Simulation summary

## inverse Heusler AlCoMn2, under biaxial strain of +2.4% in the (001) plane
PBE0 results
remark: doubtful
calculated band gap: 0.0 eV